Crystal, Symmetry, Case, Theory, Workfunction [eV]
cubic NbW₂Mo(110) surface, F-43m, 11.2-Å-thick slab, DFT (r2SCAN), 4.63